formula  space group  case  method  result  experiment
AlN4Sc2Y  Cm  -  PBEsol  lowest optical phonon at the zone centre (negative if imaginary) 178.5 cm⁻¹  -
CNi6Sn2  P-62m  -  MACE-MPA-0 (machine-learned potential)  lowest optical phonon at the zone centre (negative if imaginary) -42.56 cm⁻¹  -
Ge2NaZn2  I4/mmm  [001] axis strained by +2%, remaining dimensions unchanged  MACE-MPA-0 (machine-learned potential)  lowest optical phonon at the zone centre (negative if imaginary) 23.76 cm⁻¹  -
Se2Sn3Te  P-3m1  -1.5% (0001) biaxial strain  PBE  lowest optical phonon at the zone centre (negative if imaginary) -46.20 cm⁻¹  -
ordered Hf0.5Ti0.5O2  P-4m2  -  SevenNet-0 (machine-learned potential)  lowest optical phonon at the zone centre (negative if imaginary) -108.3 cm⁻¹  -
GaInSSe  Cm  -  PBE+D3(BJ)  lowest optical phonon at the zone centre (negative if imaginary) 75.04 cm⁻¹  -
Cr7Ta6  R-3m  -  PBE  lowest optical phonon at the zone centre (negative if imaginary) 74.86 cm⁻¹  -
ordered Pd2Ge0.5Si0.5  Pmc21  -  SevenNet-l3i5 (machine-learned potential)  lowest optical phonon at the zone centre (negative if imaginary) 45.94 cm⁻¹  -
RuW  P4/mmm  -  RPBE  lowest optical phonon at the zone centre (negative if imaginary) 134.6 cm⁻¹  -
ordered Sc0.5In0.5N  R-3m  -  MACE-MPA-0 (machine-learned potential)  lowest optical phonon at the zone centre (negative if imaginary) 93.09 cm⁻¹  -
purple plague (AuAl2)  Fm-3m  ε_[111] = +1%, uniaxial  PET-OMAD-S (machine-learned potential)  lowest optical phonon at the zone centre (negative if imaginary) 216.9 cm⁻¹  -
C2N2SrTe2  C2/c  -  PET-OMAD-S (machine-learned potential)  lowest optical phonon at the zone centre (negative if imaginary) 39.25 cm⁻¹  -
gallium(III) nitride  -  -  GFN1-xTB (tight binding)  lowest optical phonon at the zone centre (negative if imaginary) 97.05 cm⁻¹  -
lanthanum hexaboride  Pm-3m  -  r2SCAN  lowest optical phonon at the zone centre (negative if imaginary) 191.1 cm⁻¹  -
BaO6SrTiZr  Pmm2  -  SevenNet-l3i5 (machine-learned potential)  lowest optical phonon at the zone centre (negative if imaginary) 67.41 cm⁻¹  -
ordered Ga0.75Al0.25As  P3m1  ε_[0001] = +0.75%, uniaxial  GFN1-xTB (tight binding)  lowest optical phonon at the zone centre (negative if imaginary) 39.42 cm⁻¹  -
zirconium orthosilicate  I41/amd  ε_[110] = -3%, uniaxial  r2SCAN  lowest optical phonon at the zone centre (negative if imaginary) 130.4 cm⁻¹; mean electronic relative permittivity 3.884; long-wavelength refractive index (mean over directions) 1.971  unstrained ZrSiO4 (zircon, I41/amd): electronic permittivity = 3.84 (above 10^12 Hz), refractive index = 1.95 (average value)
AgAuLiSn  F-43m  -  PBEsol  lowest optical phonon at the zone centre (negative if imaginary) 102.4 cm⁻¹  -
ordered InP0.5As0.5  C2  -  PBE  lowest optical phonon at the zone centre (negative if imaginary) 51.97 cm⁻¹  -
GeO6Si2  C2  -  PET-OMAD-S (machine-learned potential)  lowest optical phonon at the zone centre (negative if imaginary) 120.0 cm⁻¹  -
CaPdBr6  R-3  -  PBE  lowest optical phonon at the zone centre (negative if imaginary) 52.18 cm⁻¹  -
CuTa  P4/nmm  -  PBE  lowest optical phonon at the zone centre (negative if imaginary) 106.8 cm⁻¹  -
AsGa4P2Sb  Cm  -  MACE-MPA-0 (machine-learned potential)  lowest optical phonon at the zone centre (negative if imaginary) 59.78 cm⁻¹  -
ordered Ta0.25Nb0.75S2  P2/m  -  SevenNet-l3i5 (machine-learned potential)  lowest optical phonon at the zone centre (negative if imaginary) 37.13 cm⁻¹  -